[r2SCAN-D4//ωB97X-D3(BJ)] gaseous CoHF⁺, triplet, cation of: fluorohydridocobalt: electronic energy of the quintet relative to the triplet = 0.13 eV